DFT results

10H-ZnS (P63mc)
functional: HSE06
theoretical min. direct gap: 3.415 eV
lab value: ZnS (β, F-43m): band gap 3.6 eV (0 K)

Al2Se3S2 (Cm, No. 8), +1% uniaxial strain along [010]
functional: PET-OMAD-S+D3(BJ) (machine-learned potential)
mean atomic volume: 20.8 A^3/atom